Simulation summary

We ran DFT-r2SCAN on a (0 1 0)-oriented surface of LiLa4CuO8 [No. 65] (O-terminated, with O and 2 La beneath) and found that its theoretical surface band gap is 1.14 eV.
We ran DFT-r2SCAN on the (110) surface of NiAlCr4S8 [F-43m] (ending in S (out of CrS2) over CrS (out of CrS2), NiAlCr2S4 and CrS2) and found that its theoretical surface band gap is 0.54 eV.